Relaxed structures from a DFT study of a Si dangling bond (backed by three Si, a centre of the Pb family) near the interface of SiO2 on Si(001) (model 3)

They can include metastable forms and reference structures, such as a clean host or a free molecule. Learned potentials proposed many of the starting structures, and made any amorphous part.

A reaction's end (H8O69Si133), relaxed in r2SCAN:
210
Lattice="10.8886 0 0 0 10.8886 0 0.5359 0.1607 30.0152" pbc="T T T"
O 2.813 8.195 0.142
O 8.321 2.709 0.235
Si 4.406 4.111 0.627
Si 1.658 7.103 0.595
Si 3.932 9.317 0.617
Si 1.29 1.291 0.711
Si 9.142 9.105 0.733
Si 7.25 1.568 0.765
Si 9.437 3.778 0.82
Si 7.454 7.382 0.755
Si 2.82 5.413 1.837
Si 5.578 8.211 1.932
Si 2.834 0.038 1.962
Si 8.326 5.523 1.956
Si 0.092 8.211 1.959
Si 5.679 2.776 2.052
Si 8.3 10.848 2.087
Si 0.044 2.621 2.168
Si 4.229 1.39 3.322
Si 1.489 4.09 3.313
Si 4.221 6.765 3.252
Si 1.457 9.571 3.338
Si 6.987 4.17 3.392
Si 9.715 6.794 3.368
Si 6.841 9.569 3.4
Si 9.63 1.269 3.51
Si 2.852 8.155 4.626
Si 2.855 2.742 4.685
Si 0.163 5.436 4.728
Si 5.558 5.473 4.714
Si 8.279 8.17 4.683
Si 5.532 0.043 4.758
Si 8.292 2.741 4.752
Si 0.144 10.85 4.808
Si 1.501 1.379 6.084
Si 6.914 1.396 6.103
Si 4.209 4.098 6.069
Si 9.68 4.078 6.091
Si 1.52 6.818 6.058
Si 6.928 6.827 6.075
Si 4.172 9.519 6.054
Si 9.629 9.498 6.103
Si 5.56 2.75 7.448
Si 8.295 5.443 7.42
Si 2.86 5.46 7.44
Si 11.017 8.147 7.429
Si 5.555 8.188 7.43
Si 2.835 10.885 7.431
Si 8.283 10.901 7.445
Si 0.135 2.718 7.459
Si 4.196 1.372 8.774
Si 9.647 1.363 8.825
Si 1.501 4.083 8.798
Si 6.94 4.098 8.806
Si 4.215 6.823 8.817
Si 9.664 6.785 8.785
Si 1.467 9.528 8.794
Si 6.906 9.552 8.801
Si 11.02 5.425 10.149
Si 8.281 8.152 10.107
Si 5.539 10.932 10.149
Si 2.864 2.723 10.155
Si 8.281 2.733 10.188
Si 5.589 5.456 10.17
Si 2.834 8.189 10.168
Si 11.008 10.877 10.173
Si 1.511 1.354 11.51
Si 6.865 1.4 11.543
Si 4.234 4.082 11.523
Si 9.669 4.09 11.541
Si 1.491 6.779 11.508
Si 6.957 6.818 11.525
Si 9.61 9.494 11.484
Si 4.184 9.589 11.52
Si 10.946 8.09 12.824
Si 5.576 8.224 12.812
Si 8.198 10.838 12.803
Si 11.053 2.708 12.854
Si 2.898 5.448 12.87
Si 8.314 5.456 12.915
Si 2.843 10.927 12.947
Si 5.545 2.773 12.984
Si 9.594 1.302 14.052
Si 1.424 9.432 14.121
Si 1.552 4.066 14.216
Si 4.282 6.87 14.183
Si 6.954 4.161 14.333
Si 9.652 6.795 14.331
Si 6.871 9.531 14.264
Si 4.184 1.414 14.392
Si 10.881 10.751 15.383
Si 8.358 2.664 15.5
Si 2.806 8.139 15.484
Si 11.085 5.386 15.591
Si 8.254 8.2 15.647
Si 5.764 5.762 15.655
Si 5.555 10.902 15.694
Si 3.029 2.998 15.756
O 1.049 0.907 16.083
Si 10.062 3.648 16.768
Si 7.262 1.155 16.92
Si 4.221 4.638 16.881
Si 1.782 6.555 16.885
Si 3.963 9.59 16.866
Si 9.401 9.762 16.909
Si 0.776 2.022 17.227
O 2.27 2.67 17.233
Si 6.901 7.148 17.267
O 3.012 5.616 17.433
O 8.341 10.911 17.435
H 2.972 10.464 17.545
H 9.644 4.029 18.128
O 6.802 2.035 18.215
O 5.023 4.039 18.167
O 1.071 7.225 18.188
O 9.985 9.006 18.246
H 3.882 1.664 18.365
Si 5.34 8.542 18.393
H 4.445 1.2 18.486
O 11.189 1.209 18.543
Si 6.312 3.412 18.906
O 9.559 6.441 18.94
O 7.542 4.476 18.963
Si 10.617 7.681 18.951
Si 7.981 6.043 19.144
O 5.908 9.839 19.256
O 4.752 7.502 19.531
Si 10.923 1.206 20.134
O 5.843 3.063 20.396
O 9.335 1.135 20.5
O 11.047 8.106 20.451
O 0.671 2.568 20.691
O 7.739 6.366 20.735
O 0.719 10.745 20.734
Si 5.648 10.358 20.779
O 4.669 0.74 20.922
O 3.262 2.926 21.036
Si 4.557 7.618 21.141
Si 4.725 2.316 21.285
O 1.587 4.928 21.414
Si 10.964 9.413 21.402
O 7.066 10.815 21.371
O 3.029 7.228 21.489
Si 8.612 0.219 21.638
Si 1.785 3.31 21.585
O 4.946 9.132 21.581
O 9.392 9.692 21.693
O 5.504 6.602 21.958
Si 7.022 6.103 22.172
Si 2.325 6.038 22.33
O 7.04 4.542 22.63
O 5.222 2.552 22.809
O 0.839 9.136 22.791
O 8.738 0.972 23.054
O 1.527 2.794 23.092
O 3.474 5.218 23.122
O 1.34 6.657 23.445
O 7.682 6.975 23.369
Si 6.241 3.52 23.617
H 1.998 3.198 23.828
Si 0.671 8.034 23.959
O 10.013 7.737 24.221
Si 8.099 1.21 24.51
O 7.231 2.576 24.475
O 5.388 4.414 24.666
Si 3.94 5.12 24.655
Si 8.58 7.219 24.694
O 7.187 10.806 24.922
O 2.79 4.185 25.325
O 4.031 6.583 25.322
O 1.339 8.57 25.312
O 9.336 1.418 25.531
O 8.726 5.814 25.506
O 7.969 8.369 25.668
O 5.447 8.824 25.718
H 2.805 10.575 25.81
Si 6.891 9.554 25.92
O 0.768 2.691 26.152
Si 4.544 7.662 26.418
Si 2.138 9.425 26.428
Si 10.168 2.235 26.642
Si 2.047 3.561 26.617
O 9.361 3.608 26.974
Si 8.971 5.186 26.98
O 3.256 8.409 27.06
O 3.114 2.601 27.356
O 5.286 4.142 27.415
O 6.938 10.174 27.423
O 5.398 6.824 27.523
O 1.637 4.786 27.578
O 1.102 9.968 27.55
O 5.38 1.436 27.727
O 10.184 6.028 27.683
O 7.602 5.354 27.817
O 10.366 1.202 27.884
Si 4.573 2.806 28.015
Si 6.019 5.436 28.09
Si 6.156 0.223 28.486
Si 0.579 5.528 28.546
Si 11.031 10.772 28.573
O 9.919 9.748 29.173
O 1.373 6.729 29.281
H 7.701 7.304 29.337
O 5.097 10.185 29.291
O 7.212 0.924 29.481
O 4.431 3.095 29.603
O 10.913 4.444 29.601
H 2.346 2.396 29.735
O 5.765 5.352 29.697
O 0.964 0.335 29.886

A reaction's end (H8O69Si133), relaxed in r2SCAN:
210
Lattice="10.8886 0 0 0 10.8886 0 0.5359 0.1607 30.0152" pbc="T T T"
O 2.814 8.191 0.145
O 8.322 2.704 0.238
Si 4.399 4.106 0.629
Si 1.659 7.1 0.599
Si 3.934 9.313 0.619
Si 1.288 1.285 0.711
Si 9.142 9.097 0.74
Si 7.25 1.562 0.764
Si 9.436 3.774 0.825
Si 7.454 7.377 0.762
Si 2.819 5.41 1.843
Si 5.579 8.209 1.937
Si 2.834 0.034 1.963
Si 5.678 2.771 2.05
Si 8.326 5.518 1.962
Si 0.094 8.206 1.964
Si 8.301 10.844 2.09
Si 0.046 2.618 2.17
Si 4.23 1.387 3.323
Si 1.49 4.087 3.317
Si 4.222 6.763 3.256
Si 1.459 9.569 3.341
Si 6.986 4.164 3.393
Si 9.717 6.79 3.372
Si 6.843 9.566 3.403
Si 9.632 1.267 3.513
Si 2.855 8.154 4.631
Si 2.859 2.74 4.688
Si 0.165 5.434 4.733
Si 5.56 5.47 4.717
Si 8.282 8.168 4.686
Si 5.535 0.042 4.76
Si 8.295 2.739 4.754
Si 0.147 10.848 4.811
Si 1.505 1.377 6.087
Si 6.917 1.394 6.106
Si 4.212 4.096 6.072
Si 9.683 4.077 6.095
Si 1.522 6.817 6.062
Si 6.931 6.825 6.077
Si 4.177 9.519 6.058
Si 9.633 9.497 6.106
Si 8.3 5.444 7.424
Si 2.864 5.46 7.444
Si 0.133 8.147 7.433
Si 5.561 8.188 7.433
Si 2.842 10.886 7.436
Si 8.288 10.901 7.448
Si 0.142 2.718 7.462
Si 5.564 2.75 7.451
Si 4.201 1.375 8.781
Si 9.654 1.362 8.826
Si 1.508 4.084 8.804
Si 6.946 4.097 8.807
Si 4.222 6.822 8.819
Si 9.669 6.786 8.79
Si 1.475 9.526 8.796
Si 6.912 9.552 8.805
Si 8.289 8.154 10.115
Si 2.873 2.729 10.166
Si 8.291 2.734 10.188
Si 11.026 5.426 10.155
Si 5.597 5.457 10.17
Si 2.841 8.187 10.171
Si 5.547 10.933 10.152
Si 11.021 10.879 10.172
Si 1.517 1.357 11.516
Si 6.878 1.401 11.542
Si 4.246 4.09 11.534
Si 9.677 4.09 11.545
Si 1.501 6.774 11.515
Si 6.963 6.816 11.529
Si 9.629 9.496 11.485
Si 4.19 9.589 11.521
Si 10.961 8.091 12.828
Si 5.579 8.222 12.812
Si 8.222 10.845 12.798
Si 11.06 2.712 12.862
Si 2.908 5.452 12.889
Si 8.322 5.456 12.919
Si 2.852 10.928 12.947
Si 5.564 2.778 12.984
Si 9.598 1.315 14.066
Si 1.431 9.438 14.127
Si 1.566 4.057 14.231
Si 4.279 6.892 14.204
Si 6.9 9.524 14.24
Si 6.969 4.163 14.345
Si 9.666 6.793 14.33
Si 4.206 1.413 14.381
Si 10.883 10.754 15.385
Si 8.381 2.68 15.532
Si 2.816 8.179 15.521
Si 11.104 5.395 15.594
Si 8.264 8.194 15.64
Si 5.762 5.763 15.656
Si 5.602 10.902 15.655
Si 3.048 2.974 15.765
O 1.06 0.889 16.099
Si 10.11 3.651 16.787
Si 7.268 1.154 16.922
Si 4.214 4.634 16.873
Si 1.789 6.571 16.899
Si 4.023 9.643 16.866
Si 9.402 9.761 16.904
Si 0.818 2.009 17.245
O 2.335 2.606 17.256
Si 6.91 7.139 17.256
O 3.012 5.616 17.434
O 8.348 10.912 17.439
H 3.125 10.628 17.525
O 6.738 1.995 18.22
O 5.003 4.013 18.155
H 9.702 4.029 18.153
O 1.071 7.212 18.215
O 9.988 8.998 18.234
Si 5.378 8.55 18.389
O 11.19 1.209 18.556
Si 6.299 3.401 18.89
O 7.544 4.451 18.912
O 9.552 6.436 18.947
Si 10.606 7.679 18.957
Si 7.976 6.018 19.129
O 5.978 9.833 19.249
O 4.796 7.512 19.535
H 2.597 9.038 19.596
H 2.668 9.748 19.799
Si 10.888 1.248 20.141
O 5.83 3.104 20.392
O 9.296 1.189 20.492
O 11.017 8.128 20.456
O 0.64 2.618 20.676
O 7.717 6.313 20.721
Si 5.639 10.402 20.735
O 4.63 0.776 20.775
O 0.655 10.794 20.781
O 3.237 2.952 21.019
Si 4.577 7.657 21.142
Si 4.699 2.33 21.24
O 1.584 4.969 21.4
Si 10.899 9.438 21.401
O 7.013 10.923 21.381
O 3.05 7.253 21.483
Si 8.575 0.261 21.624
Si 1.764 3.349 21.569
O 4.944 9.185 21.559
O 9.315 9.708 21.636
O 5.52 6.661 21.988
Si 7.016 6.091 22.172
Si 2.334 6.069 22.319
O 6.989 4.531 22.632
O 5.198 2.51 22.774
O 0.756 9.166 22.798
O 8.755 0.965 23.06
O 1.495 2.832 23.073
O 3.471 5.232 23.113
O 1.355 6.698 23.432
O 7.728 6.941 23.356
Si 6.202 3.484 23.599
H 1.964 3.229 23.815
Si 0.665 8.056 23.965
O 10.027 7.716 24.283
Si 8.092 1.196 24.507
O 7.202 2.547 24.453
Si 3.921 5.108 24.65
O 5.342 4.355 24.663
Si 8.582 7.194 24.706
O 7.19 10.784 24.913
O 2.749 4.194 25.312
O 4.041 6.564 25.328
O 1.366 8.615 25.29
O 9.315 1.42 25.539
O 8.711 5.788 25.519
O 7.947 8.342 25.667
O 5.433 8.82 25.719
Si 6.883 9.54 25.916
H 2.839 10.592 25.865
O 0.757 2.68 26.161
Si 4.542 7.65 26.422
Si 2.152 9.432 26.442
Si 2.036 3.556 26.614
Si 10.157 2.224 26.652
O 9.356 3.596 26.997
Si 8.968 5.175 26.996
O 3.25 8.389 27.065
O 3.12 2.603 27.336
O 5.292 4.142 27.418
O 6.933 10.168 27.417
O 5.404 6.823 27.528
O 1.636 4.775 27.587
O 1.103 9.956 27.561
O 5.38 1.435 27.731
O 10.185 6.021 27.686
O 7.605 5.35 27.841
O 10.359 1.185 27.886
Si 4.572 2.806 28.011
Si 6.021 5.435 28.1
Si 6.156 0.218 28.484
Si 0.58 5.522 28.551
Si 11.027 10.76 28.579
O 9.917 9.734 29.178
O 1.375 6.724 29.284
H 7.702 7.301 29.344
O 5.098 10.18 29.291
O 7.215 0.916 29.479
O 4.42 3.097 29.599
O 10.912 4.442 29.608
H 2.341 2.381 29.725
O 5.757 5.351 29.704
O 0.955 0.327 29.895

A reaction's end (H8O69Si133), relaxed in r2SCAN:
210
Lattice="10.8886 0 0 0 10.8886 0 0.5359 0.1607 30.0152" pbc="T T T"
O 2.812 8.193 0.144
O 8.318 2.707 0.235
Si 4.409 4.107 0.626
Si 1.658 7.101 0.597
Si 3.932 9.314 0.619
Si 1.292 1.286 0.712
Si 9.142 9.102 0.734
Si 7.249 1.565 0.767
Si 9.435 3.776 0.819
Si 7.454 7.379 0.755
Si 2.821 5.409 1.836
Si 5.578 8.208 1.932
Si 2.834 0.035 1.965
Si 8.325 5.52 1.956
Si 0.091 8.208 1.959
Si 5.678 2.772 2.053
Si 8.3 10.845 2.088
Si 0.042 2.617 2.165
Si 4.229 1.387 3.324
Si 1.488 4.086 3.31
Si 4.22 6.761 3.252
Si 1.455 9.568 3.339
Si 6.986 4.166 3.392
Si 9.714 6.791 3.368
Si 6.84 9.565 3.4
Si 9.629 1.267 3.51
Si 2.85 8.151 4.626
Si 2.853 2.738 4.685
Si 0.161 5.432 4.726
Si 5.555 5.468 4.714
Si 8.277 8.166 4.682
Si 5.531 0.039 4.758
Si 8.29 2.737 4.752
Si 0.142 10.846 4.808
Si 1.499 1.375 6.083
Si 6.912 1.392 6.103
Si 4.205 4.094 6.069
Si 9.678 4.075 6.09
Si 1.517 6.814 6.057
Si 6.925 6.823 6.074
Si 4.17 9.515 6.053
Si 9.626 9.494 6.103
Si 5.556 2.745 7.448
Si 8.292 5.439 7.419
Si 2.856 5.455 7.44
Si 11.014 8.142 7.428
Si 5.553 8.183 7.429
Si 2.832 10.88 7.43
Si 8.28 10.896 7.445
Si 0.133 2.714 7.457
Si 4.191 1.367 8.775
Si 9.643 1.359 8.822
Si 1.497 4.079 8.799
Si 6.936 4.093 8.803
Si 4.212 6.818 8.815
Si 9.66 6.781 8.785
Si 1.464 9.522 8.791
Si 6.902 9.547 8.801
Si 8.277 8.147 10.108
Si 5.534 10.926 10.15
Si 2.859 2.718 10.157
Si 8.277 2.729 10.184
Si 11.014 5.419 10.15
Si 5.585 5.451 10.166
Si 2.83 8.182 10.165
Si 11.006 10.873 10.168
Si 1.503 1.349 11.511
Si 6.862 1.395 11.539
Si 4.231 4.078 11.521
Si 9.662 4.084 11.541
Si 1.487 6.771 11.507
Si 6.952 6.811 11.524
Si 9.61 9.491 11.479
Si 4.177 9.582 11.52
Si 10.944 8.086 12.819
Si 5.568 8.213 12.81
Si 8.199 10.836 12.796
Si 11.042 2.701 12.856
Si 2.894 5.44 12.871
Si 8.306 5.449 12.916
Si 2.835 10.92 12.944
Si 5.543 2.769 12.98
Si 9.579 1.301 14.061
Si 1.416 9.427 14.122
Si 1.546 4.057 14.215
Si 4.273 6.863 14.187
Si 6.875 9.522 14.247
Si 6.948 4.155 14.338
Si 9.647 6.794 14.322
Si 4.181 1.408 14.381
Si 10.867 10.742 15.384
Si 8.349 2.664 15.518
Si 2.805 8.142 15.487
Si 11.084 5.392 15.579
Si 8.248 8.194 15.639
Si 5.749 5.75 15.662
Si 5.565 10.895 15.668
Si 3.021 2.98 15.753
O 1.039 0.891 16.086
Si 10.068 3.656 16.759
Si 3.986 9.596 16.85
Si 7.242 1.146 16.928
Si 4.2 4.621 16.881
Si 1.776 6.556 16.882
Si 9.385 9.757 16.91
Si 0.768 2.019 17.218
O 2.28 2.634 17.235
Si 6.895 7.142 17.257
O 2.995 5.606 17.432
O 8.322 10.902 17.439
H 3.023 10.514 17.501
H 9.67 4.031 18.128
O 6.729 1.996 18.226
O 4.978 3.994 18.171
O 1.06 7.223 18.184
O 9.968 8.998 18.245
Si 5.35 8.544 18.389
O 11.107 1.229 18.521
Si 6.287 3.4 18.9
O 7.525 4.46 18.908
O 9.549 6.428 18.929
Si 10.602 7.672 18.946
H 2.878 1.268 19.001
Si 7.97 6.023 19.122
O 5.927 9.837 19.25
H 2.804 0.7 19.466
O 4.76 7.506 19.529
Si 10.915 1.212 20.121
O 5.85 3.107 20.413
O 11.029 8.097 20.448
O 9.337 1.152 20.528
O 0.703 2.56 20.668
O 7.727 6.328 20.715
O 0.708 10.737 20.7
Si 5.664 10.367 20.767
O 4.715 0.77 20.901
O 3.284 2.945 21.093
Si 4.562 7.63 21.139
Si 4.751 2.335 21.305
O 1.59 4.929 21.416
Si 10.964 9.411 21.391
O 7.079 10.798 21.379
O 3.036 7.228 21.484
Si 1.787 3.312 21.592
O 4.93 9.155 21.564
Si 8.618 0.224 21.657
O 9.401 9.7 21.71
O 5.518 6.632 21.968
Si 7.03 6.107 22.169
Si 2.332 6.041 22.328
O 7.041 4.554 22.652
O 5.26 2.54 22.828
O 0.855 9.139 22.772
O 8.73 0.978 23.072
O 1.488 2.8 23.093
O 3.482 5.223 23.123
O 7.72 6.984 23.346
O 1.35 6.664 23.443
Si 6.255 3.527 23.641
H 1.956 3.197 23.834
Si 0.69 8.048 23.952
O 10.034 7.757 24.237
Si 8.098 1.215 24.53
O 7.249 2.594 24.508
O 5.384 4.415 24.68
Si 3.937 5.122 24.659
Si 8.596 7.229 24.686
O 7.176 10.817 24.935
O 2.784 4.186 25.324
O 4.026 6.584 25.329
O 1.372 8.597 25.292
O 9.339 1.407 25.549
O 8.735 5.822 25.498
O 7.969 8.374 25.655
O 5.446 8.821 25.722
H 2.829 10.594 25.842
Si 6.889 9.554 25.922
O 0.771 2.687 26.156
Si 4.542 7.661 26.425
Si 2.15 9.437 26.433
Si 2.05 3.559 26.618
Si 10.172 2.235 26.651
O 9.367 3.612 26.969
Si 8.976 5.191 26.972
O 3.258 8.411 27.069
O 3.12 2.6 27.352
O 5.293 4.138 27.417
O 6.939 10.164 27.43
O 5.397 6.822 27.528
O 1.097 9.968 27.545
O 1.641 4.781 27.584
O 5.384 1.432 27.727
O 10.19 6.03 27.677
O 7.606 5.359 27.808
O 10.373 1.21 27.898
Si 4.578 2.802 28.014
Si 6.025 5.434 28.09
Si 6.157 0.218 28.488
Si 0.58 5.527 28.546
Si 11.033 10.771 28.575
O 9.919 9.748 29.174
O 1.374 6.727 29.282
H 7.702 7.301 29.337
O 5.095 10.184 29.294
O 7.213 0.918 29.483
O 4.433 3.092 29.603
O 10.907 4.445 29.599
H 2.348 2.39 29.734
O 5.774 5.346 29.698
O 0.973 0.324 29.888

A reaction's end (H8O69Si133), relaxed in HSE06:
210
Lattice="10.8886 0 0 0 10.8886 0 0.5359 0.1607 30.0152" pbc="T T T"
O 2.823 8.182 0.176
O 8.32 2.704 0.273
Si 4.408 4.112 0.642
Si 1.669 7.091 0.624
Si 3.94 9.305 0.647
Si 1.295 1.273 0.728
Si 7.251 1.559 0.787
Si 7.467 7.375 0.799
Si 9.155 9.1 0.765
Si 9.436 3.77 0.854
Si 2.833 5.41 1.867
Si 2.831 0.02 1.987
Si 8.33 5.514 1.993
Si 0.1 8.199 1.984
Si 5.586 8.204 1.962
Si 5.676 2.767 2.065
Si 8.305 10.842 2.11
Si 0.052 2.609 2.185
Si 4.229 1.381 3.337
Si 1.497 4.081 3.329
Si 4.23 6.76 3.279
Si 6.984 4.159 3.411
Si 9.723 6.786 3.392
Si 1.46 9.559 3.363
Si 6.848 9.563 3.42
Si 9.636 1.263 3.529
Si 2.859 8.148 4.647
Si 2.861 2.734 4.699
Si 0.172 5.428 4.743
Si 5.563 5.465 4.733
Si 8.285 8.164 4.697
Si 5.537 0.04 4.77
Si 8.296 2.734 4.764
Si 0.149 10.843 4.824
Si 1.507 1.373 6.095
Si 6.919 1.39 6.113
Si 4.213 4.091 6.081
Si 9.686 4.073 6.1
Si 1.526 6.81 6.072
Si 6.935 6.821 6.086
Si 4.18 9.516 6.066
Si 9.633 9.492 6.115
Si 8.303 5.439 7.426
Si 2.866 5.455 7.449
Si 0.134 8.141 7.435
Si 5.563 8.184 7.436
Si 2.844 10.882 7.439
Si 0.142 2.714 7.464
Si 5.566 2.746 7.454
Si 8.289 10.897 7.451
Si 4.203 1.371 8.779
Si 9.654 1.359 8.824
Si 1.507 4.08 8.803
Si 6.947 4.093 8.805
Si 4.223 6.819 8.818
Si 9.67 6.783 8.789
Si 1.475 9.522 8.793
Si 6.913 9.549 8.805
Si 11.027 5.425 10.149
Si 8.289 8.151 10.108
Si 5.547 10.931 10.148
Si 2.873 2.726 10.159
Si 8.289 2.73 10.183
Si 5.598 5.454 10.163
Si 2.84 8.183 10.165
Si 11.02 10.875 10.165
Si 1.517 1.353 11.503
Si 6.876 1.398 11.536
Si 4.246 4.088 11.521
Si 9.674 4.089 11.532
Si 1.5 6.773 11.508
Si 6.961 6.814 11.517
Si 9.628 9.494 11.474
Si 4.187 9.588 11.509
Si 11.058 2.71 12.84
Si 10.959 8.092 12.817
Si 5.575 8.219 12.794
Si 8.221 10.839 12.785
Si 2.909 5.449 12.874
Si 8.318 5.454 12.902
Si 2.849 10.926 12.932
Si 5.559 2.776 12.971
Si 9.6 1.315 14.043
Si 1.43 9.441 14.115
Si 1.56 4.055 14.205
Si 4.277 6.89 14.186
Si 6.892 9.519 14.221
Si 6.962 4.165 14.324
Si 9.656 6.794 14.309
Si 4.199 1.411 14.363
Si 10.873 10.753 15.367
Si 8.376 2.679 15.496
Si 2.817 8.177 15.502
Si 11.101 5.396 15.557
Si 5.756 5.762 15.637
Si 8.243 8.183 15.62
Si 5.596 10.899 15.632
Si 3.032 2.971 15.741
O 1.036 0.87 16.118
Si 10.101 3.658 16.743
Si 4.203 4.63 16.845
Si 4.026 9.638 16.849
Si 7.263 1.157 16.888
Si 1.781 6.566 16.869
Si 9.382 9.753 16.867
Si 0.801 2.019 17.231
O 2.318 2.608 17.226
Si 6.899 7.132 17.248
O 3.001 5.612 17.4
O 8.338 10.911 17.399
H 3.124 10.62 17.5
O 5.001 4.012 18.12
H 9.679 4.053 18.098
O 6.736 2.006 18.178
O 1.051 7.204 18.178
O 9.975 8.986 18.188
Si 5.373 8.549 18.382
O 11.167 1.27 18.564
Si 6.29 3.401 18.861
O 7.533 4.451 18.898
O 9.54 6.44 18.935
Si 10.595 7.679 18.924
Si 7.97 6.013 19.122
O 5.968 9.831 19.238
O 4.799 7.515 19.533
H 2.606 9.064 19.566
H 2.671 9.776 19.771
Si 10.879 1.271 20.148
O 5.813 3.097 20.357
O 11.012 8.146 20.414
O 9.292 1.209 20.512
O 0.635 2.625 20.709
O 7.72 6.296 20.716
Si 5.636 10.402 20.723
O 4.628 0.773 20.764
O 0.645 10.803 20.753
O 3.232 2.947 21.023
Si 4.586 7.661 21.138
Si 4.695 2.326 21.223
O 1.591 4.968 21.426
Si 10.892 9.447 21.367
O 7.012 10.921 21.363
O 3.064 7.245 21.48
Si 8.57 0.259 21.62
Si 1.768 3.349 21.589
O 4.943 9.19 21.551
O 9.31 9.711 21.603
O 5.541 6.682 21.987
Si 7.028 6.093 22.172
Si 2.341 6.078 22.329
O 6.975 4.538 22.636
O 5.207 2.507 22.749
O 0.742 9.171 22.764
O 8.742 0.929 23.07
O 1.517 2.829 23.092
O 3.472 5.249 23.132
O 1.359 6.724 23.426
O 7.757 6.929 23.354
Si 6.194 3.478 23.59
H 1.963 3.244 23.834
Si 0.667 8.083 23.949
O 10.037 7.741 24.293
O 7.199 2.541 24.434
Si 8.087 1.194 24.512
O 5.324 4.322 24.663
Si 3.92 5.103 24.664
Si 8.596 7.205 24.709
O 7.184 10.795 24.946
O 2.737 4.209 25.328
O 4.068 6.551 25.343
O 1.381 8.667 25.255
O 9.314 1.44 25.532
O 8.738 5.811 25.534
O 7.944 8.352 25.657
O 5.436 8.816 25.749
Si 6.881 9.543 25.937
H 2.859 10.609 25.905
O 0.761 2.679 26.18
Si 4.541 7.643 26.439
Si 2.153 9.441 26.441
Si 2.037 3.558 26.63
Si 10.156 2.227 26.654
O 9.362 3.604 26.999
Si 8.979 5.183 27.006
O 3.235 8.376 27.053
O 3.133 2.615 27.343
O 5.316 4.134 27.435
O 6.926 10.167 27.439
O 1.631 4.762 27.614
O 5.392 6.816 27.553
O 1.091 9.947 27.555
O 10.194 6.016 27.712
O 5.375 1.432 27.769
O 7.611 5.367 27.838
O 10.348 1.171 27.875
Si 4.579 2.811 28.028
Si 6.029 5.434 28.113
Si 6.157 0.216 28.512
Si 0.582 5.514 28.58
Si 11.027 10.758 28.579
O 9.93 9.735 29.204
O 1.387 6.704 29.316
O 5.109 10.178 29.328
H 7.719 7.289 29.383
O 7.217 0.914 29.502
O 4.412 3.119 29.61
O 10.906 4.446 29.639
O 5.776 5.346 29.717
H 2.383 2.376 29.769
O 0.968 0.343 29.877
